Computed values

1. gaseous W(CO)4(OH2), name: aquatetracarbonyltungsten: ωB97X-D3(BJ) min. W-C distance (centre to ligand) 1.945 Å, maximum W–C distance (central atom to ligand) 2.040 Å, center-to-ligand W-O separation 2.243 Å, smallest C–W–C bond angle 85 degrees, maximum C-W-C angle 170 degrees, minimum C-W-O angle 95 degrees
2. gaseous W(CO)4(NCMe)⁻, doublet, anion of: (acetonitrile)tetracarbonyltungsten: ωB97X-D3(BJ) min. W-C distance (centre to ligand) 1.936 Å, maximum W–C distance (central atom to ligand) 2.032 Å, R_W–N 2.161 Å, smallest C–W–C bond angle 89 degrees, maximum C-W-C angle 167 degrees, minimum C-W-N angle 89 degrees
3. gaseous W(CO)5(N2)⁺, doublet, cation of: pentacarbonyl(dinitrogen)tungsten: ωB97X-D3(BJ) min. W-C distance (centre to ligand) 2.071 Å, maximum W–C distance (central atom to ligand) 2.105 Å, center-to-ligand W-N separation 2.201 Å, smallest C–W–C bond angle 84 degrees, maximum C-W-C angle 180 degrees, minimum C-W-N angle 90 degrees
4. gaseous WMe6: PBE0-D3(BJ) shortest W–C bond distance between the central atom and a ligand 2.118 Å, longest W-C bond length, centre to ligand 2.168 Å, partial charge on the central W from IAO population analysis 1.52 e, QTAIM atomic charge q(W) at the central atom 2.17 e
5. gaseous WCp(CO)2(NO): PBE0-D3(BJ) shortest W–C bond distance between the central atom and a ligand 1.973 Å, longest W-C bond length, centre to ligand 2.364 Å, r(W-N) between the central atom and the ligand 1.808 Å, partial charge on the central W from IAO population analysis 0.64 e, QTAIM atomic charge q(W) at the central atom 1.64 e
6. gaseous W(CO)4(NH3)⁻, doublet, anion of: amminetetracarbonyltungsten: ωB97X-D3(BJ) min. W-C distance (centre to ligand) 1.933 Å, maximum W–C distance (central atom to ligand) 2.028 Å, R_W–N 2.354 Å, smallest C–W–C bond angle 88 degrees, maximum C-W-C angle 165 degrees, minimum C-W-N angle 88 degrees
7. gaseous W(C6H6)(CO)3, name: (benzene)tricarbonyltungsten: ωB97X-D3(BJ) min. W-C distance (centre to ligand) 1.996 Å, maximum W–C distance (central atom to ligand) 2.325 Å, smallest C–W–C bond angle 88 degrees, maximum C-W-C angle 89 degrees, C-W-C6H6 angle 126 degrees
8. gaseous W(CO)3(NH3)⁻, doublet, anion of: amminetricarbonyltungsten: ωB97X-D3(BJ) min. W-C distance (centre to ligand) 1.910 Å, maximum W–C distance (central atom to ligand) 1.946 Å, R_W–N 2.318 Å, smallest C–W–C bond angle 83 degrees, maximum C-W-C angle 87 degrees, minimum C-W-N angle 99 degrees
9. gaseous W(C2Me2)(CO)4, name: (2-butyne)tetracarbonyltungsten: ωB97X-D3(BJ) min. W-C distance (centre to ligand) 2.012 Å, maximum W–C distance (central atom to ligand) 2.087 Å, smallest C–W–C bond angle 84 degrees, maximum C-W-C angle 162 degrees, smallest C-W-C2Me2 angle 99 degrees, largest C-W-C2Me2 angle 130 degrees
10. gaseous WCp(CO)⁺, triplet, cation of: carbonyl(cyclopentadienyl)tungsten: ωB97X-D3(BJ) min. W-C distance (centre to ligand) 2.021 Å, maximum W–C distance (central atom to ligand) 2.332 Å, C–W–Cp(centroid) 114 degrees
11. gaseous W(C6H6)(CO)3⁺, doublet, cation of: (benzene)tricarbonyltungsten: ωB97X-D3(BJ) min. W-C distance (centre to ligand) 2.034 Å, maximum W–C distance (central atom to ligand) 2.399 Å, smallest C–W–C bond angle 83 degrees, maximum C-W-C angle 95 degrees, smallest C-W-C6H6 angle 121 degrees, largest C-W-C6H6 angle 129 degrees
12. gaseous W(C2H4)(CO)4⁻, doublet, anion of: tetracarbonyl(ethylene)tungsten: ωB97X-D3(BJ) min. W-C distance (centre to ligand) 1.958 Å, maximum W–C distance (central atom to ligand) 2.318 Å, smallest C–W–C bond angle 90 degrees, maximum C-W-C angle 173 degrees, smallest C-W-C2H4 angle 89 degrees, largest C-W-C2H4 angle 168 degrees
13. gaseous W(C6H6)(CO)3⁻, doublet, anion of: (benzene)tricarbonyltungsten: ωB97X-D3(BJ) min. W-C distance (centre to ligand) 1.948 Å, maximum W–C distance (central atom to ligand) 2.698 Å, smallest C–W–C bond angle 84 degrees, maximum C-W-C angle 89 degrees, smallest C-W-C6H6 angle 119 degrees, largest C-W-C6H6 angle 131 degrees